Relaxed structures from a DFT study of As on Ge's site at the perfect screw dislocation in Ge (Fd-3m)

They can include metastable forms and reference structures, such as a clean host or a free molecule. Learned potentials proposed many of the starting structures, and made any amorphous part.

The defect in the dipole's cell (AsGe575, charge +1), relaxed in r2SCAN:
576
Lattice="21.2816 -19.7002 2.0054 20.7081 19.7002 -2.014 0 0 16.0607" pbc="T T T"
Ge 30.173 10.253 -1.006
Ge 27.839 9.482 -0.776
Ge 13.868 6.904 -0.66
Ge 13.873 9.363 -0.725
Ge 25.521 6.198 -0.563
Ge 16.189 10.206 -0.583
Ge 23.175 10.287 -0.568
Ge 25.488 13.59 -0.608
Ge 18.554 6.139 -0.489
Ge 20.867 6.984 -0.479
Ge 20.857 9.444 -0.523
Ge 16.189 12.667 -0.549
Ge 23.167 12.749 -0.515
Ge 18.503 13.508 -0.472
Ge 18.586 3.682 -0.343
Ge 18.478 15.966 -0.335
Ge 20.783 16.822 -0.313
Ge 20.718 19.278 -0.056
Ge 14.191 -0.475 0.048
Ge 16.449 0.38 -0.034
Ge 40.813 0.405 0.003
Ge 5.839 0.471 0.084
As 30.099 0.565 0.301
Ge 25.755 -3.655 0.41
Ge 14.116 -2.938 0.372
Ge 5.716 2.92 0.373
Ge 36.084 3.629 0.398
Ge 33.768 2.766 0.526
Ge 28.088 -2.825 0.562
Ge 8.049 3.67 0.628
Ge 11.827 -6.296 0.745
Ge 11.837 -3.876 0.666
Ge 8.047 6.149 0.732
Ge 30.463 -6.972 0.871
Ge 31.352 6.972 0.877
Ge 31.359 9.435 0.949
Ge 10.361 9.419 1.01
Ge 9.473 -6.986 1.082
Ge 10.361 6.951 1.09
Ge 32.775 -6.166 1.228
Ge 29 6.278 1.206
Ge 12.697 10.194 1.235
Ge 32.774 -3.683 1.333
Ge 28.973 3.853 1.299
Ge 26.677 10.29 1.284
Ge 26.675 12.759 1.346
Ge 7.065 -2.775 1.438
Ge 12.754 2.798 1.404
Ge 15.051 6.108 1.397
Ge 17.363 9.402 1.441
Ge 24.35 9.474 1.421
Ge 15.014 13.483 1.446
Ge 15.072 3.646 1.55
Ge 22.04 6.17 1.536
Ge 17.371 6.943 1.492
Ge 24.355 7.014 1.456
Ge 19.679 10.245 1.484
Ge 19.67 12.703 1.529
Ge 21.983 13.547 1.518
Ge 4.75 -3.641 1.562
Ge 35.108 -2.939 1.589
Ge 26.697 2.923 1.589
Ge 10.755 -0.568 1.672
Ge 19.76 2.858 1.7
Ge 22.065 3.71 1.676
Ge 21.95 16.004 1.663
Ge 34.982 -0.491 1.882
Ge 26.647 0.462 1.914
Ge 17.541 -0.454 2.035
Ge 24.384 -0.402 1.988
Ge 2.292 0.439 1.987
Ge 12.972 0.37 1.963
Ge 19.843 0.404 1.981
Ge 37.302 0.375 1.985
Ge 6.975 -0.34 2.115
Ge 20.042 -16.84 2.274
Ge 22.348 -15.985 2.296
Ge 22.235 -3.7 2.302
Ge 17.595 -2.911 2.277
Ge 24.541 -2.847 2.348
Ge 22.322 -13.526 2.432
Ge 19.955 -7.001 2.438
Ge 22.27 -6.158 2.448
Ge 15.287 -3.756 2.382
Ge 37.26 2.823 2.356
Ge 4.546 3.74 2.387
Ge 17.66 -12.764 2.474
Ge 24.637 -12.686 2.509
Ge 17.649 -10.303 2.527
Ge 24.634 -10.225 2.544
Ge 19.967 -9.461 2.482
Ge 15.301 -6.213 2.521
Ge 15.338 -13.604 2.568
Ge 26.956 -6.923 2.621
Ge 10.626 -2.893 2.612
Ge 12.986 -9.498 2.733
Ge 26.952 -9.382 2.685
Ge 12.989 -7.046 2.739
Ge 29.314 -3.657 2.704
Ge 32.563 3.649 2.663
Ge 29.294 -6.132 2.817
Ge 9.202 3.007 2.762
Ge 32.549 6.117 2.803
Ge 9.104 0.597 3.047
Ge 30.176 10.266 3.015
Ge 30.059 0.625 3.097
Ge 33.982 -7.052 3.233
Ge 8.299 -6.13 3.161
Ge 30.208 3.039 3.217
Ge 11.55 6.114 3.169
Ge 8.316 -3.655 3.281
Ge 11.554 3.642 3.314
Ge 27.845 7.015 3.282
Ge 13.865 9.4 3.297
Ge 27.846 9.478 3.268
Ge 31.621 -2.896 3.366
Ge 13.873 6.933 3.363
Ge 16.19 10.214 3.432
Ge 23.171 10.279 3.445
Ge 25.484 13.578 3.394
Ge 18.546 6.131 3.523
Ge 25.521 6.204 3.46
Ge 20.862 6.977 3.532
Ge 20.854 9.437 3.488
Ge 16.182 12.673 3.466
Ge 23.165 12.739 3.496
Ge 18.497 13.516 3.545
Ge 36.283 -3.759 3.593
Ge 3.546 -2.837 3.631
Ge 16.263 2.819 3.616
Ge 25.533 3.746 3.593
Ge 38.59 -2.912 3.695
Ge 23.231 2.893 3.706
Ge 18.575 3.671 3.667
Ge 18.472 15.976 3.684
Ge 20.777 16.827 3.707
Ge 38.535 -0.455 3.936
Ge 27.927 -0.361 3.893
Ge 3.38 -0.393 3.984
Ge 21.008 -0.423 4.017
Ge 16.31 0.372 3.987
Ge 23.292 0.439 3.986
Ge 33.969 0.374 4.017
Ge 40.837 0.402 3.988
Ge 20.695 19.28 3.988
Ge 13.991 -0.49 4.097
Ge 5.638 0.459 4.066
Ge 23.523 -16.808 4.275
Ge 18.865 -16.027 4.317
Ge 18.763 -3.732 4.301
Ge 21.069 -2.878 4.278
Ge 31.767 -0.587 4.336
Ge 18.79 -6.19 4.439
Ge 25.735 -3.65 4.425
Ge 14.113 -2.939 4.386
Ge 5.714 2.922 4.39
Ge 36.072 3.646 4.428
Ge 18.834 -13.567 4.461
Ge 25.808 -13.503 4.52
Ge 21.151 -12.722 4.45
Ge 21.141 -10.261 4.493
Ge 23.46 -9.42 4.535
Ge 16.476 -7.029 4.516
Ge 23.45 -6.958 4.483
Ge 14.171 -12.785 4.625
Ge 16.481 -9.489 4.551
Ge 25.77 -6.116 4.582
Ge 11.78 -3.688 4.642
Ge 28.051 -2.794 4.55
Ge 33.753 2.8 4.577
Ge 28.129 -12.689 4.694
Ge 14.166 -10.329 4.691
Ge 28.13 -10.231 4.709
Ge 11.782 -6.168 4.747
Ge 7.993 3.858 4.685
Ge 8.002 6.278 4.763
Ge 30.468 -6.989 4.894
Ge 31.36 6.954 4.882
Ge 30.459 -9.45 4.966
Ge 10.366 9.427 5.027
Ge 31.357 9.421 4.959
Ge 9.467 -6.967 5.108
Ge 10.357 6.966 5.099
Ge 32.823 -6.302 5.229
Ge 29.044 6.158 5.242
Ge 32.836 -3.882 5.309
Ge 12.694 10.209 5.282
Ge 26.659 10.313 5.295
Ge 7.075 -2.817 5.419
Ge 29.036 3.677 5.359
Ge 15.05 6.092 5.411
Ge 24.344 9.473 5.438
Ge 26.659 12.77 5.364
Ge 12.765 2.76 5.451
Ge 22.032 6.173 5.55
Ge 17.37 6.937 5.508
Ge 24.346 7.014 5.472
Ge 17.363 9.4 5.455
Ge 19.682 10.243 5.497
Ge 19.674 12.704 5.54
Ge 15.017 13.483 5.471
Ge 21.99 13.55 5.529
Ge 4.756 -3.662 5.563
Ge 35.112 -2.941 5.603
Ge 26.704 2.923 5.604
Ge 15.081 3.624 5.569
Ge 9.073 0.55 5.688
Ge 19.751 2.858 5.711
Ge 22.056 3.715 5.687
Ge 21.961 16.011 5.674
Ge 35.19 -0.478 5.927
Ge 26.804 0.478 5.918
Ge 17.537 -0.457 5.999
Ge 6.857 -0.388 5.979
Ge 24.495 -0.395 6.008
Ge 19.82 0.403 5.967
Ge 37.447 0.376 6.008
Ge 12.856 0.325 6.127
Ge 2.288 0.435 6.055
Ge 20.049 -16.845 6.283
Ge 22.354 -15.995 6.306
Ge 22.242 -3.693 6.322
Ge 17.587 -2.911 6.282
Ge 22.328 -13.535 6.446
Ge 15.282 -3.761 6.399
Ge 24.553 -2.841 6.376
Ge 37.281 2.82 6.36
Ge 4.542 3.739 6.4
Ge 17.661 -12.755 6.494
Ge 24.643 -12.693 6.524
Ge 17.651 -10.295 6.544
Ge 19.969 -9.455 6.501
Ge 19.959 -6.996 6.457
Ge 15.301 -6.219 6.528
Ge 22.275 -6.152 6.467
Ge 15.342 -13.594 6.596
Ge 24.632 -10.235 6.558
Ge 26.948 -6.956 6.629
Ge 9.203 2.874 6.63
Ge 12.98 -9.496 6.718
Ge 26.958 -9.421 6.693
Ge 12.979 -7.035 6.703
Ge 29.269 -3.669 6.684
Ge 32.51 3.641 6.709
Ge 29.272 -6.14 6.823
Ge 10.628 -3.021 6.776
Ge 32.527 6.116 6.829
Ge 31.731 -0.628 6.975
Ge 30.174 10.253 7.025
Ge 10.727 -0.612 7.061
Ge 8.279 -6.126 7.186
Ge 31.622 -3.04 7.231
Ge 11.53 6.108 7.177
Ge 27.832 7.032 7.249
Ge 33.979 -7.034 7.302
Ge 8.277 -3.657 7.33
Ge 11.514 3.634 7.298
Ge 13.872 9.364 7.308
Ge 27.839 9.483 7.253
Ge 30.202 2.876 7.377
Ge 13.868 6.905 7.372
Ge 16.19 10.206 7.448
Ge 25.488 13.589 7.421
Ge 18.554 6.139 7.541
Ge 25.52 6.198 7.467
Ge 20.858 9.444 7.507
Ge 23.175 10.288 7.462
Ge 16.189 12.667 7.482
Ge 23.167 12.749 7.515
Ge 36.282 -3.761 7.604
Ge 3.567 -2.842 7.636
Ge 16.282 2.826 7.643
Ge 25.529 3.741 7.61
Ge 20.868 6.984 7.551
Ge 18.503 13.508 7.559
Ge 38.585 -2.911 7.721
Ge 23.223 2.893 7.712
Ge 18.586 3.681 7.687
Ge 18.478 15.966 7.696
Ge 20.783 16.822 7.718
Ge 33.859 0.325 7.881
Ge 38.535 -0.458 8.004
Ge 3.52 -0.393 8.007
Ge 20.974 -0.424 8.01
Ge 27.847 -0.393 8.03
Ge 16.451 0.38 7.997
Ge 23.271 0.437 7.96
Ge 40.815 0.405 8.034
Ge 20.718 19.278 7.976
Ge 14.193 -0.474 8.078
Ge 5.839 0.471 8.114
Ge 23.516 -16.806 8.302
Ge 18.876 -16.021 8.327
Ge 18.753 -3.728 8.313
Ge 21.059 -2.877 8.289
Ge 30.063 0.549 8.31
Ge 25.746 -3.668 8.441
Ge 14.116 -2.938 8.403
Ge 5.716 2.92 8.403
Ge 36.078 3.627 8.428
Ge 18.842 -13.564 8.472
Ge 25.81 -13.503 8.545
Ge 21.156 -12.721 8.461
Ge 21.143 -10.263 8.506
Ge 23.46 -9.423 8.549
Ge 16.466 -7.03 8.533
Ge 23.449 -6.964 8.499
Ge 18.781 -6.187 8.453
Ge 14.151 -12.773 8.644
Ge 16.474 -9.489 8.567
Ge 25.769 -6.13 8.593
Ge 28.063 -2.821 8.588
Ge 33.764 2.759 8.551
Ge 14.147 -10.305 8.705
Ge 11.837 -3.875 8.697
Ge 8.048 3.67 8.659
Ge 28.124 -12.668 8.762
Ge 28.126 -10.214 8.755
Ge 11.827 -6.295 8.776
Ge 8.047 6.149 8.762
Ge 30.463 -6.975 8.902
Ge 31.351 6.974 8.906
Ge 30.463 -9.443 8.982
Ge 10.361 9.418 9.041
Ge 31.36 9.435 8.98
Ge 9.473 -6.985 9.112
Ge 10.361 6.951 9.121
Ge 28.998 6.283 9.241
Ge 32.778 -6.176 9.259
Ge 28.982 3.863 9.316
Ge 12.696 10.195 9.269
Ge 26.677 10.289 9.314
Ge 32.78 -3.698 9.362
Ge 12.754 2.798 9.434
Ge 15.052 6.108 9.428
Ge 26.676 12.759 9.376
Ge 7.065 -2.775 9.468
Ge 17.371 6.943 9.522
Ge 24.354 7.015 9.485
Ge 17.363 9.402 9.472
Ge 24.349 9.475 9.451
Ge 19.68 10.244 9.514
Ge 15.014 13.482 9.478
Ge 21.983 13.546 9.549
Ge 4.75 -3.642 9.592
Ge 35.11 -2.942 9.617
Ge 26.706 2.922 9.615
Ge 15.072 3.645 9.58
Ge 22.04 6.169 9.567
Ge 19.67 12.703 9.56
Ge 10.756 -0.568 9.703
Ge 19.759 2.857 9.731
Ge 22.064 3.709 9.707
Ge 21.95 16.004 9.694
Ge 34.994 -0.494 9.907
Ge 26.626 0.459 9.941
Ge 24.371 -0.4 10.023
Ge 2.292 0.438 10.019
Ge 12.973 0.369 9.993
Ge 19.842 0.404 10.015
Ge 37.309 0.375 10.015
Ge 17.542 -0.454 10.068
Ge 6.975 -0.34 10.145
Ge 20.042 -16.84 10.304
Ge 22.348 -15.985 10.327
Ge 22.233 -3.701 10.333
Ge 17.595 -2.911 10.308
Ge 15.287 -3.756 10.413
Ge 24.537 -2.846 10.377
Ge 37.26 2.823 10.383
Ge 4.546 3.74 10.417
Ge 22.322 -13.527 10.463
Ge 17.659 -12.765 10.505
Ge 24.636 -12.687 10.54
Ge 19.967 -9.462 10.513
Ge 19.954 -7.002 10.468
Ge 22.268 -6.159 10.479
Ge 15.338 -13.606 10.597
Ge 17.649 -10.304 10.557
Ge 24.634 -10.226 10.574
Ge 26.954 -6.925 10.65
Ge 15.302 -6.212 10.552
Ge 10.626 -2.893 10.643
Ge 26.951 -9.384 10.715
Ge 29.308 -3.659 10.72
Ge 32.55 3.644 10.684
Ge 12.987 -9.496 10.764
Ge 12.989 -7.045 10.77
Ge 29.292 -6.132 10.844
Ge 9.201 3.006 10.793
Ge 32.547 6.112 10.83
Ge 30.089 0.599 10.937
Ge 30.176 10.267 11.045
Ge 9.104 0.596 11.077
Ge 8.3 -6.13 11.191
Ge 30.199 3.005 11.229
Ge 11.55 6.114 11.2
Ge 33.981 -7.05 11.27
Ge 8.316 -3.655 11.312
Ge 11.554 3.642 11.345
Ge 27.843 7.02 11.312
Ge 13.865 9.399 11.329
Ge 27.846 9.482 11.302
Ge 31.617 -2.9 11.382
Ge 13.873 6.933 11.394
Ge 25.484 13.577 11.425
Ge 25.521 6.206 11.49
Ge 20.854 9.437 11.519
Ge 16.19 10.214 11.463
Ge 23.172 10.278 11.476
Ge 16.182 12.673 11.497
Ge 23.166 12.739 11.527
Ge 36.284 -3.759 11.623
Ge 16.264 2.818 11.647
Ge 25.534 3.748 11.613
Ge 18.546 6.131 11.554
Ge 20.862 6.978 11.563
Ge 18.497 13.516 11.576
Ge 38.59 -2.912 11.726
Ge 3.546 -2.838 11.662
Ge 23.233 2.894 11.737
Ge 18.575 3.671 11.699
Ge 18.471 15.976 11.716
Ge 20.777 16.827 11.738
Ge 27.971 -0.348 11.882
Ge 38.534 -0.455 11.97
Ge 3.38 -0.394 12.015
Ge 16.31 0.372 12.02
Ge 23.293 0.44 12.023
Ge 33.972 0.369 12.037
Ge 40.836 0.402 12.022
Ge 20.695 19.28 12.019
Ge 13.991 -0.49 12.129
Ge 21.008 -0.422 12.055
Ge 5.638 0.458 12.096
Ge 23.523 -16.808 12.306
Ge 18.865 -16.027 12.347
Ge 18.764 -3.732 12.333
Ge 21.07 -2.877 12.309
Ge 31.75 -0.567 12.282
Ge 25.739 -3.645 12.45
Ge 14.113 -2.939 12.417
Ge 5.714 2.922 12.421
Ge 18.834 -13.567 12.491
Ge 21.151 -12.721 12.481
Ge 21.141 -10.26 12.523
Ge 16.476 -7.03 12.547
Ge 23.452 -6.956 12.513
Ge 18.79 -6.19 12.47
Ge 36.073 3.646 12.456
Ge 25.809 -13.503 12.55
Ge 16.481 -9.489 12.581
Ge 23.46 -9.419 12.566
Ge 25.772 -6.112 12.609
Ge 28.055 -2.781 12.565
Ge 33.756 2.796 12.589
Ge 14.168 -12.786 12.653
Ge 28.13 -12.688 12.725
Ge 14.165 -10.33 12.721
Ge 28.13 -10.231 12.739
Ge 11.78 -3.688 12.673
Ge 7.993 3.858 12.715
Ge 11.782 -6.167 12.777
Ge 8.002 6.278 12.793
Ge 30.467 -6.988 12.921
Ge 31.358 6.953 12.907
Ge 30.459 -9.449 12.995
Ge 31.357 9.42 12.989
Ge 9.467 -6.966 13.139
Ge 10.357 6.967 13.13
Ge 10.365 9.428 13.057
Ge 32.818 -6.29 13.263
Ge 32.827 -3.865 13.341
Ge 29.032 3.671 13.348
Ge 29.044 6.156 13.271
Ge 12.693 10.212 13.312
Ge 26.659 10.315 13.328
Ge 7.075 -2.817 13.449
Ge 15.05 6.091 13.44
Ge 26.659 12.772 13.396
Ge 12.764 2.76 13.481
Ge 17.37 6.937 13.538
Ge 24.346 7.014 13.502
Ge 17.363 9.4 13.485
Ge 24.344 9.474 13.469
Ge 19.682 10.242 13.527
Ge 15.016 13.484 13.502
Ge 4.757 -3.662 13.593
Ge 35.111 -2.943 13.632
Ge 26.703 2.928 13.626
Ge 15.08 3.624 13.599
Ge 22.032 6.173 13.581
Ge 19.674 12.703 13.57
Ge 21.99 13.55 13.56
Ge 9.073 0.55 13.718
Ge 19.752 2.859 13.742
Ge 22.057 3.715 13.717
Ge 21.962 16.01 13.704
Ge 26.844 0.482 13.907
Ge 17.537 -0.457 14.031
Ge 35.18 -0.482 13.958
Ge 6.857 -0.388 14.009
Ge 24.522 -0.391 14.038
Ge 19.82 0.403 14.001
Ge 37.44 0.375 14.042
Ge 2.288 0.436 14.086
Ge 12.855 0.325 14.157
Ge 20.049 -16.844 14.314
Ge 22.355 -15.994 14.337
Ge 17.587 -2.911 14.313
Ge 15.282 -3.761 14.431
Ge 22.247 -3.69 14.353
Ge 24.56 -2.837 14.403
Ge 37.281 2.82 14.389
Ge 4.542 3.74 14.43
Ge 22.329 -13.534 14.476
Ge 17.66 -12.755 14.524
Ge 19.97 -9.454 14.532
Ge 19.961 -6.994 14.488
Ge 22.278 -6.149 14.497
Ge 15.341 -13.594 14.624
Ge 24.644 -12.692 14.555
Ge 17.652 -10.295 14.574
Ge 24.634 -10.233 14.588
Ge 15.301 -6.219 14.559
Ge 12.98 -9.496 14.747
Ge 26.959 -9.418 14.723
Ge 12.979 -7.036 14.734
Ge 26.95 -6.952 14.657
Ge 29.268 -3.666 14.699
Ge 9.203 2.873 14.66
Ge 32.526 3.63 14.73
Ge 10.628 -3.021 14.807
Ge 29.275 -6.138 14.852
Ge 31.738 -0.6 14.928
Ge 32.518 6.113 14.857
Ge 10.726 -0.612 15.092
Ge 8.279 -6.126 15.217
Ge 11.53 6.108 15.207
Ge 33.976 -7.03 15.332
Ge 31.609 -3.013 15.265
Ge 11.513 3.635 15.328
Ge 27.833 7.03 15.277
Ge 8.277 -3.656 15.361
Ge 30.196 2.913 15.395
Ge 36.28 -3.759 15.636
Ge 25.532 3.74 15.635
Ge 3.567 -2.841 15.667
Ge 16.282 2.826 15.673
Ge 23.225 2.893 15.742
Ge 38.583 -2.911 15.752
Ge 33.851 0.337 15.913
Ge 38.531 -0.458 16.036
Ge 3.521 -0.392 16.037
Ge 20.983 -0.423 16.039
Ge 27.86 -0.392 16.05
Ge 23.284 0.437 15.985
Ge 23.516 -16.806 16.332
Ge 18.755 -3.728 16.344
Ge 21.062 -2.877 16.32
Ge 18.877 -16.021 16.358
Ge 18.843 -13.563 16.502
Ge 21.157 -12.719 16.491
Ge 21.146 -10.26 16.536
Ge 23.456 -6.957 16.529
Ge 18.781 -6.188 16.483
Ge 25.811 -13.502 16.575
Ge 16.473 -9.492 16.598
Ge 23.464 -9.418 16.579
Ge 16.465 -7.032 16.563
Ge 25.779 -6.121 16.623
Ge 14.149 -12.78 16.673
Ge 14.144 -10.309 16.734
Ge 28.124 -12.666 16.792
Ge 28.127 -10.213 16.785
Ge 30.463 -9.44 17.012
